crystal & symmetry & system & theory & remark & surface formation energy [J m-2] \\
\hline
LiNi2P2(101) surface & I4/mmm & no spin & DFT-PBE & - & 0.8 \\
La3CuTiS7(11-21) surface & P6_3 & - & DFT-r2SCAN & may be polar & 0.7 \\
BaLaRh2Si2(011) surface & Pmma & - & r²SCAN+rVV10 & - & 0.1 \\
B2 YIr(111) surface & - & - & DFT-PBE & - & 1.6 \\
Fe2TiSi(331) surface & Fm-3m & no spin & DFT-r2SCAN & - & 3.3 \\
NaNdTi2O6(100) surface & Pmn2_1 & - & DFT-r2SCAN & - & 1.2 \\
Th5GeS4 & I4/mmm & (110) surface & DFT-PBE & - & 0.8 \\
BaPt2B2C(112) surface & I4/mmm & - & DFT-r2SCAN & - & 0.7 \\
LiCe2Os(100) surface & Fm-3m & - & r²SCAN+rVV10 & - & 0.9 \\
Ge3O5F2 & Immm & (001) surface & r²SCAN+rVV10 & - & 0.2 \\
PdO2(010) surface & Pnnm & - & DFT-r2SCAN & - & 1.6 \\
LaYRu4(0001) surface & P-3m1 & - & DFT-PBE & - & 1.2 \\